[r²SCAN+rVV10//rev-vdW-DF2] cyclic adsorbate cyclo[CH(O)CH2CH2CHCHCH2CH2CH] on a Pt(111) slab (remark: the same calculation in rev-vdW-DF2 missed its lab check): formation energy (against H2O(g), CH4(g) and H2(g)) = 7.82 eV
[rev-vdW-DF2] cyclic adsorbate cyclo[C(CH3)CH2CH2CH2CH2] on a Rh(100) slab (remark: this method missed its lab check): formation energy (against CH4(g) and H2(g)) = 3.71 eV
[HSE] N_O point defect close to the interface of amorphous Al2O3 on amorphous InGaZn4O7, 1.0 Å into the amorphous InGaZn4O7 from interface 1, at a site bonded to 1 Al + 2 Ga + 1 Zn, Fermi level at the VBM of amorphous InGaZn4O7, against N2 molecules and O2 molecules (remark: one site in one model; includes a wider rearrangement of the stack; not checked against measurements): formation energy (charge +3) = 0.69 eV, formation energy (charge +2) = 1.63 eV, formation energy (charge +1) = 3.17 eV
[rev-vdW-DF2] C2 on O-precovered Mo(321) (18.9 O/nm²), surface cell area 1.11 nm² (remark: this method missed its lab check on clean surfaces; the surface itself rearranges; the layer rearranges into a higher form than its reference, and a lower one may exist; an adsorbed state may be short-lived; the layer has a lower arrangement that the search missed; may include a further rebuilding of the surface): formation energy (against CH4(g) and H2(g)) = 5.33 eV, change in adsorption energy from the clean surface (positive if weaker) = 3.65 eV
[r²SCAN+rVV10//rev-vdW-DF2] adsorbed CHOH on Ir(111) with preadsorbed PF3 at 2.9 per nm², surface cell area 1.03 nm² (remark: the same calculation in rev-vdW-DF2 missed its lab check on clean surfaces): formation energy (against CH4(g), H2O(g) and H2(g)) = 0.98 eV, change in adsorption energy from the clean surface (positive if weaker) = 0.01 eV
[optB88-vdW//rev-vdW-DF2] adsorbed CH3C(CH3)NCHCH on Al-terminated NiAl(100) (remark: the same calculation in rev-vdW-DF2 missed its lab check): formation energy (against CH4(g), NH3(g) and H2(g)) = 3.09 eV
[HISS] P vacancy near the Al2O3/InP(001) (In-terminated) interface, 8.0 Å into the InP from interface 1, the upper cation-terminated (001) face of InP against Al2O3, at a site bonded to 4 In, Fermi level at the VBM of InP, against black P (remark: one site in one model; not checked against measurements): formation energy (charge +1) = 2.11 eV, formation energy (charge 0) = 3.48 eV, formation energy (charge -1) = 4.74 eV
[HSE] a Ge vacancy near the interface of GeO2 on Ge(001), 3.5 Å into the Ge from interface 1, at a site bonded to 4 Ge, Fermi level at the VBM of Ge, against Ge (remark: one site in one model; a nearby site is lower; a lower state of another sort isn't counted; not converged with the cell's size; not checked against measurements): formation energy (charge 0) = 3.28 eV, formation energy (charge -1) = 3.22 eV
[r²SCAN] interstitial H close to the interfaces between SiO2 and both polar basal faces of 4H-SiC (model 3), 4.7 Å into the 4H-SiC from interface 2, the C face, (000-1), of 4H-SiC against SiO2, bonded to 1 C at charge +1, bonded to 3 Si at charge -1, Fermi level at the VBM of 4H-SiC, against H2 molecules (remark: one site in one model; not checked against measurements): formation energy (charge +1) = 1.06 eV, formation energy (charge 0) = 2.98 eV, formation energy (charge -1) = 3.91 eV
[HSE06 (relaxed in HSE06)] Cl_i defect in amorphous In-Ga oxide, cation ratio In:Ga = 1:1, averaged over sites, Fermi level at E_C, chemical potential from ½Cl2 (remark: a learned potential made the glass; not checked against measurements): formation energy (charge -1) = -0.49 eV
[HSE] near-interface Si vacancy at SiO2 on Si(001) (model 3), Si side of interface 1, depth 2.1 Å, site with 4 Si neighbors, E_F = E_VBM of Si, Si reference (remark: one site in one model; the defect moves or rebonds away from this site; its rebonding leaves an atom further out short of a bond; not checked against measurements): formation energy (charge -2) = 4.22 eV
[r²SCAN+rVV10//rev-vdW-DF2] Al(CH3)2 adsorbed on Al-terminated RuAl(100) precovered with 1.9 tmm per nm², 1.07 nm² cell, tmm: trimethylenemethane (remark: the same calculation in rev-vdW-DF2 missed its lab check on clean surfaces): formation energy (against Al(s), CH4(g) and H2(g)) = 0.73 eV, change in adsorption energy from the clean surface (positive if weaker) = -0.15 eV